Task: estimate the r²SCAN on HSE06 geometries result for the O–Ta complex (Oᵢ–Ta_Hf) in ordered Hf₀.₅Zr₀.₅O₂ in Pc (polar orthorhombic phase, Hf and Zr in alternate (001) planes, charge -2, spin 1/2, about C1 symmetry, nucleus: O with 2 Zr at 2.07 to 2.17 Å, 1 Hf at 2.08 Å and 1 Ta at 2.65 Å, 2.65 Å from the atom with the most spin) (remark: in a test radical the isotropic part was over 25% off the all-electron value).
Answer: isotropic ¹⁷O hyperfine coupling a -5.04 MHz and axial ¹⁷O hyperfine coupling b (A∥ = a + 2b) -0.57 MHz

Q: What does HSE06 on r²SCAN geometries give for an O atom (bonded to 1 In and 2 Ga; 3.36 Å from the defect) at interstitial H (charge -1; as H on metal; nearest metals Ga at 1.5 Å, Ga at 3.0 Å, Ga at 3.0 Å, Ga at 3.2 Å and Ga at 3.3 Å) in amorphous In-Ga-O with In:Ga = 1:5 (remark: such values missed their lab check; a learned potential made the glass; usually not the lowest form at this charge)?
A: The quadrupole coupling C_Q of ¹⁷O is 5.46 MHz.